According to DFT-r2SCAN, Mn at the Σ17 (530)[001] STGB in bcc Mo (substituting for Mo 3.6 Å from the boundary plane, one solute atom per 0.87 nm²) (remark: this method missed its lab check) has a segregation energy from a substitutional site in bulk Mo (negative if bound) of 0.10 eV. At the DFT-PBEsol level, interfacial Re at coincident Mo(001)/TiN(001) (one solute atom per 0.79 nm², matched at 8:9 surface cells, rotated by 45°, TiN strained by -0.7% and -0.7%) (remark: not checked against measurements; an idealized interface, with no sites tried inside the TiN) shows a segregation energy from a substitutional site in bulk Mo (negative if bound) (most stable site) of -0.64 eV.